At the DD-r2SCANH with spin-orbit coupling level, NaNbO3 (space group Pc) shows an Eg^dir − Eg (DD-r2SCANH) of 0.00 eV.
At the DD-r2SCANH with spin-orbit coupling level, BiHfVO6 (space group P21212) shows an Eg^dir − Eg (DD-r2SCANH) of 0.00 eV.
At the DD-r2SCANH level, orthorhombic Mg2BeS3 (space group No. 44) shows an Eg^dir − Eg (DD-r2SCANH) of 0.16 eV.
At the DD-r2SCANH with spin-orbit coupling level, CuC2N3 (space group Cmcm) shows an Eg^dir − Eg (DD-r2SCANH) of 0.16 eV.